Simulation summary

orthorhombic LuVO4 (lutetium vanadate) in Cmcm / DFT (r2SCAN) / V_zz(Lu) 16.1 ×10²¹ V/m² / quadrupole asymmetry parameter for lutetium 0.31 / Lu quadrupolar coupling magnitude 1362 MHz / Lu NQR frequency ν_NQR (highest line) 289 MHz / V_zz(V) 1.32 ×10²¹ V/m² / quadrupole asymmetry parameter for vanadium 0.10
BaNiF5 in Immm / r2SCAN+U / V_zz(Ba) -5.50 ×10²¹ V/m² / quadrupole asymmetry parameter for barium 0.82 / Ba quadrupolar coupling magnitude 31.4 MHz / Ba NQR frequency ν_NQR (highest line) 17.4 MHz / V_zz(Ni) -4.50 ×10²¹ V/m² / quadrupole asymmetry parameter for nickel 0.01
orthorhombic La2O2(O2) in Immm / DFT (r2SCAN) / V_zz(La) 8.27 ×10²¹ V/m² / quadrupole asymmetry parameter for lanthanum 0.15 / La quadrupolar coupling magnitude 41.2 MHz / La NQR frequency ν_NQR (highest line) 8.81 MHz
tetragonal Pd4P in I4_1/a / DFT (r2SCAN) / V_zz(P) 0.73 ×10²¹ V/m² / quadrupole asymmetry parameter for phosphorus 0.00